Simulation summary

We ran r2SCAN on Cu3VO6 (No. 36) and found that its rms displacement at 298 K (O, a) is 0.107 Å, its rms displacement at 298 K (O, b) is 0.135 Å and its rms displacement at 298 K (O, c) is 0.105 Å. When AgPb4O4Cl (No. 85) is calculated with r²SCAN+rVV10, the rms displacement at 298 K (Cl, c) is 0.121 Å and the rms displacement at 298 K (Cl, perpendicular to c) is 0.150 Å. We ran r2SCAN on NbNiGe (No. 62) and found that its rms displacement at 298 K (Nb, a) is 0.062 Å, its rms displacement at 298 K (Nb, b) is 0.068 Å, its rms displacement at 298 K (Nb, c) is 0.066 Å, its rms displacement at 298 K (Ni, a) is 0.083 Å, its rms displacement at 298 K (Ni, b) is 0.077 Å and its rms displacement at 298 K (Ni, c) is 0.071 Å. We ran r²SCAN+rVV10 on CsGa3S5 (P21/c) and found that its rms displacement at 298 K (S, a) is 0.118 Å, its rms displacement at 298 K (S, b) is 0.120 Å and its rms displacement at 298 K (S, c) is 0.127 Å. We ran r2SCAN on zinc metagermanate (No. 15) and found that its rms displacement at 298 K (Zn, a) is 0.099 Å, its rms displacement at 298 K (Zn, b) is 0.088 Å, its rms displacement at 298 K (Zn, c) is 0.080 Å, its rms displacement at 298 K (Ge, a) is 0.069 Å, its rms displacement at 298 K (Ge, b) is 0.072 Å and its rms displacement at 298 K (Ge, c) is 0.070 Å. We ran r²SCAN+rVV10 on RbNdTe4 (No. 125) and found that its rms displacement at 298 K (Rb, c) is 0.135 Å, its rms displacement at 298 K (Rb, perpendicular to c) is 0.166 Å, its rms displacement at 298 K (Nd, c) is 0.131 Å, its rms displacement at 298 K (Nd, perpendicular to c) is 0.101 Å, its rms displacement at 298 K (Te, c) is 0.136 Å and its rms displacement at 298 K (Te, perpendicular to c) is 0.114 Å. When SrMnRhO6 (P312) is calculated with r2SCAN, the rms displacement at 298 K (Sr, c) is 0.074 Å, the rms displacement at 298 K (Sr, perpendicular to c) is 0.097 Å, the rms displacement at 298 K (Mn, c) is 0.084 Å, the rms displacement at 298 K (Mn, perpendicular to c) is 0.065 Å, the rms displacement at 298 K (Rh, c) is 0.079 Å and the rms displacement at 298 K (Rh, perpendicular to c) is 0.061 Å. We ran r2SCAN on TlPrMo2O8 (No. 126) and found that its rms displacement at 298 K (Tl, c) is 0.169 Å, its rms displacement at 298 K (Tl, perpendicular to c) is 0.172 Å, its rms displacement at 298 K (Pr, c) is 0.080 Å, its rms displacement at 298 K (Pr, perpendicular to c) is 0.082 Å, its rms displacement at 298 K (Mo, c) is 0.079 Å and its rms displacement at 298 K (Mo, perpendicular to c) is 0.089 Å.